First-principles data

Si3C2Ge(100) (C2, #5), 15.2 Å film by PET-OMat-S (machine-learned potential) → specific surface energy 1.0 J/m²
Fe2CoNi(110) (Pmmm, #47), 7.9 Å film by EAM (force field) → specific surface energy 1.6 J/m²
MnFePtCo (P4mm), (110) surface, 8.2 Å film by DFT-LDA (remark: doubtful: it includes the strain energy of another functional's geometry) → specific surface energy 2.4 J/m²
BaSrZn2O2S2(010) (Amm2, #38), 3.9 Å film by PET-OMat-S (machine-learned potential) → specific surface energy 0.4 J/m²
LaPtNiSi2(100) (I4mm, #107), 6.3 Å film by PET-OMat-S (machine-learned potential) → specific surface energy 1.2 J/m²
Fe2Ni(10-11) (P-3m1, #164), 9.9 Å film by MACE-MPA-0 (machine-learned potential) → specific surface energy 2.4 J/m²
Pd2LiBi(110) (P4/mmm, #123), 7.2 Å film by DFT (PBEsol) → specific surface energy 0.7 J/m²
CdO (F-43m), (110) surface, 9.0 Å film by SevenNet-l3i5 (machine-learned potential) → specific surface energy 0.7 J/m² [measured: CdO (Fm-3m): mean surface energy = 0.5 J/m² (rough surface enthalpy from heat of dissolution of powder, heat of solution calorimetry)]
GeSiO4(001) (C2, #5), 6.3 Å film by DFT (PBE) (remark: doubtful: it includes the strain energy of another functional's geometry) → specific surface energy 1.2 J/m²
Cu2GaAlO4(10-10) (P-3m1, #164), 7.6 Å film by r2SCAN meta-GGA (remark: doubtful: it includes the strain energy of another functional's geometry) → specific surface energy 1.0 J/m²
hcp Ag(10-10) (P6_3/mmc, #194), 9.9 Å film by EAM (force field) → specific surface energy 0.7 J/m² [measured: Ag (Fm-3m): mean surface energy = 1.14 J/m² (crystal-vapor)]
InGaAl3As5(11-20) (R3m, #160), 4.1 Å film by PW91 (remark: doubtful: it includes the strain energy of another functional's geometry) → specific surface energy 0.5 J/m²
LiCoO2 (P63mc), (11-20) surface, 5.7 Å film by DFT (PBE) → specific surface energy 1.8 J/m²
orthorhombic NiGe(010), 5.2 Å film by r2SCAN meta-GGA → specific surface energy 1.6 J/m²
PtAs2(10-11) (P-3m1, #164), 10.5 Å film by MACE-MPA-0 (machine-learned potential) → specific surface energy 0.4 J/m²
TaWMo(110) (I4mm, #107), 11.2 Å film by DFT (PBEsol) → specific surface energy 3.3 J/m²
Ga2PSb(100) (Pmn2_1, #31), 8.3 Å film by PBE+D3 (remark: doubtful: it includes the strain energy of another functional's geometry) → specific surface energy 0.5 J/m²
NiAs-type CrSb(11-20), 8.0 Å film by DFT (PBE) → specific surface energy 1.0 J/m²
M'-YTaO4 (P2/c), (010) surface, 16.3 Å film by DFT (PBEsol) → specific surface energy 0.7 J/m²
Zr4CN3(010) (C2/m, #12), 6.5 Å film by r2SCAN meta-GGA (remark: doubtful: it includes the strain energy of another functional's geometry) → specific surface energy 3.0 J/m²
CuPt-ordered Ga2AsSb (R3m), (11-20) surface, 8.5 Å film by DFT (PBE) → specific surface energy 0.4 J/m²
IrO2 (P42/mnm), (100) surface, 6.8 Å film by DFT (PBE) → specific surface energy 1.9 J/m²
ilmenite-type LiNbO3(11-20) (R-3, #148), 10.4 Å film by SevenNet-l3i5 (machine-learned potential) → specific surface energy 0.8 J/m²
wurtzite MgTe(10-10), 4.0 Å film by DFT-LDA (remark: doubtful: it includes the strain energy of another functional's geometry) → specific surface energy 0.4 J/m²